DFT results

According to Boltzmann equation in r2SCAN+rVV10, NaCaTmS3 (Imm2) (temperature: 300) has a direction-averaged lattice thermal conductivity κ<sub>L</sub> at 300 K from dispersion-corrected r2SCAN of 7 W/(m·K), a lattice thermal conductivity along the least conductive direction at 300 K (BTE, r2SCAN) of 4.31 W/(m·K), a ratio of maximum to minimum directional lattice thermal conductivity at 300 K from the Boltzmann transport equation with the r2SCAN functional of 2.15, an average frequency-normalised phonon linewidth at 300 K (Boltzmann transport, r2SCAN) of 1.60 % and an off-diagonal fraction κ<sub>OD</sub>/κ<sub>L</sub> at 300 K (BTE, r2SCAN) of 2.19 %.